{"compound": "Ga2S2Te", "space_group": "I41md", "system": "neutral Li interstitial, 30-atom cell, from the pure elements", "method": "DFT (PBE)", "remark": "doubtful: it includes the strain energy of another functional's geometry", "E_f [eV]": -0.16}
{"compound": "orthorhombic InN₃ScY", "space_group": "Imm2", "system": "titanium-for-indium substitution (Ti_In), biaxial ε∥ = -1% on (100), doping level 1/5", "method": "DFT (PBE)", "lattice parameter along the a axis [Å]": 3.311, "b-axis length [Å]": 3.347, "lattice parameter c [Å]": 14.03, "average distance from the dopant site to its 6 nearest neighbors [Å]": 2.234, "relative change in volume per atom [%]": -0.486}
{"compound": "orthorhombic ordered AlP₀.₆As₀.₄", "space_group": "Imm2", "method": "DFT (PBEsol)", "volume per atom [Å3/atom]": 21.5}
{"compound": "beta-BrNZr", "system": "two-dimensional (2D) nanosheet, thickness of 3 layers", "method": "PBE+D3(BJ)", "cleaving energy [J m-2]": 0.31}
{"compound": "(110)-oriented chalcopyrite-type GeP₂Zn surface", "system": "3.9 Å thick film", "method": "HSE06 hybrid DFT", "electron affinity [eV]": 4.14, "lab value": "GeP2Zn (I-42d): electron affinity = 3.58 eV"}
{"compound": "(001)-oriented orthorhombic CaI₂ surface", "space_group": "Pnnm", "system": "6.8 Å thick film", "method": "PET-MAD-S 1.6 (machine-learned potential)", "γ_surf [J m-2]": 0.34}
{"compound": "orthorhombic Ge₂MoSi₄W₂", "space_group": "Fmm2", "method": "DFT (PBEsol)", "Debye temperature (elastic) [K]": 593.6}
{"compound": "trigonal ordered In₀.₅Al₀.₂₅Ga₀.₂₅Te", "space_group": "P3m1", "method": "r2SCAN+D3(BJ)", "electron effective mass [m₀]": 0.30}
{"compound": "tetragonal O₃W", "space_group": "P4̄2₁m", "system": "molybdenum-for-tungsten substitution (Mo_W), on 1 of 8 sublattice sites", "method": "HSE06@PBE", "calculated widest gap in the density of states around EF [eV]": 2.792, "calculated energy separation between the highest filled and lowest empty states [eV]": 2.792, "lab value": "undoped O3W (phase not stated): band gap = 2.7 eV (indirect, approximate)"}
{"compound": "(100)-oriented rutile O₂V surface", "system": "9.1 Å thick film", "method": "DFT (PBEsol)", "workfunction [eV]": 5.74, "lab value": "O2V (P21/c): work function = 4.81 eV"}
{"compound": "TiSiO4", "space_group": "Cmmm", "method": "rigid-ion Morse (force field)", "Hill shear modulus [GPa]": 128.7, "Young's modulus (Voigt–Reuss–Hill average) [GPa]": 332.7, "Poisson's ratio (Voigt–Reuss–Hill average)": 0.293, "polycrystalline longitudinal elastic wave velocity vl [km s⁻¹]": 10.31, "isotropic aggregate VS [km s⁻¹]": 5.579, "Debye temperature (elastic) [K]": 879.3}
{"compound": "ordered AlTe₀.₅Se₀.₅", "system": "sulfur-for-selenium substitution (S_Se) in a sheet, on 1 of 12 sublattice sites", "method": "HSE06 hybrid DFT", "remark": "doubtful", "valence band maximum below the vacuum level [eV]": 5.78}
{"compound": "Cd5HgSe5Te", "space_group": "P3m1", "system": "neutral Cd vacancy (site 1 of 5), 36-atom cell, from the pure elements", "method": "DFT (PBEsol)", "E_f [eV]": 2.06}
{"compound": "(112̄0)-oriented rhombohedral FePd surface", "space_group": "R3̄m", "system": "9.5 Å thick film", "method": "DFT (PBEsol)", "remark": "doubtful: it includes the strain energy of another functional's geometry", "γ_surf [J m-2]": 1.97}
{"compound": "(112̄0)-oriented rhombohedral ordered Sn₀.₂₅Ge₀.₇₅ surface", "space_group": "R3m", "system": "H-terminated 8.5 Å slab", "method": "PET-MAD-S 1.6 (machine-learned potential)", "surface energy referenced to the bulk and molecular H₂ [J m-2]": 0.429}
{"compound": "In3Al2P3As2", "space_group": "Cm", "system": "(010) surface, 4.1 Å film", "method": "DFT (PBEsol)", "calculated Eg [eV]": 1.78}
{"compound": "FeB-type SiTi", "space_group": "Pnma", "method": "DFT-LDA", "average DOS within approximately ±0.2 eV of the Fermi level [states/eV per atom]": 0.300}
{"compound": "CuGa₂", "system": "(110)-cut slab, film thickness ~10 Å", "method": "DFT-LDA", "workfunction [eV]": 4.63}
{"compound": "trigonal Fe₆Ge₂Si₃Sn", "space_group": "P3m1", "method": "DFT (PBEsol)", "volume per atom [Å3/atom]": 13.5}
{"compound": "GeSe", "system": "two-dimensional (2D) nanosheet", "method": "HSE06 hybrid DFT", "valence band maximum below the vacuum level [eV]": 4.84}
{"compound": "BaPt2S3", "space_group": "P41212", "system": "neutral Ba vacancy, 24-atom cell, from the pure elements", "method": "SevenNet-l3i5+D3(BJ) (machine-learned potential)", "E_f [eV]": 5.70}
{"compound": "orthorhombic MnP₂Ru", "space_group": "Pmc2₁", "method": "r2SCAN+rVV10", "net magnetic moment μ [μB per atom]": 0.27}
{"compound": "orthorhombic ordered PbTe₀.₂₅S₀.₅Se₀.₂₅", "space_group": "Pmmm", "method": "r2SCAN meta-GGA", "volume per atom [Å3/atom]": 29.6}
{"compound": "(112̄0)-oriented trigonal C₂Cs₂Pt surface", "space_group": "P3̄m1", "system": "11.5 Å thick film", "method": "DFT (PBE)", "valence band maximum below the vacuum level [eV]": 1.86}
{"compound": "trigonal CoNi₂Si₆", "space_group": "P3̄m1", "system": "copper-for-cobalt substitution (Cu_Co), on 1 of 4 sublattice sites", "method": "DFT-LDA", "remark": "doubtful", "average DOS within approximately ±0.4 eV of the Fermi level [states/eV per atom]": 0.266}
{"compound": "monoclinic Pt₃SSe₄Te", "space_group": "Cm", "system": "neutral tellurium-on-selenium antisite (Te_Se) (site 4 of 4), 27-atom host supercell, chemical potentials taken from the elemental phases", "method": "DFT-LDA", "remark": "doubtful: it includes the strain energy of another functional's geometry", "E_f [eV]": 0.27}
{"compound": "(100)-oriented orthorhombic AgCuPdSn surface", "space_group": "Pmn2₁", "system": "9.0 Å thick film", "method": "PET-MAD-S 1.6 (machine-learned potential)", "γ_surf [J m-2]": 0.96}
{"compound": "(100)-oriented orthorhombic NbTi surface", "space_group": "Cmmm", "system": "6.4 Å thick film", "method": "DFT-LDA", "workfunction [eV]": 3.14}
{"compound": "monoclinic ordered YTa₀.₅Nb₀.₅O₄", "space_group": "P2", "method": "DFT (PBEsol)", "electron effective mass [m₀]": 3.06}
{"compound": "cubic CsHg₂", "space_group": "Fd3̄m", "system": "barium-for-cesium substitution (Ba_Cs), on 1 of 8 sublattice sites", "method": "RPBE", "remark": "doubtful", "average DOS within approximately ±0.4 eV of the Fermi level [states/eV per atom]": 0.719}
{"compound": "trigonal ordered GaSe₀.₅S₀.₅", "space_group": "P3̄m1", "system": "two-dimensional (2D) nanosheet, 1L", "method": "PBE+D3", "calculated Eg [eV]": 2.09}
{"compound": "(001)-oriented NaCl-type LuN surface", "system": "7.1 Å thick film", "method": "DFT (PBE)", "valence band maximum below the vacuum level [eV]": 3.27}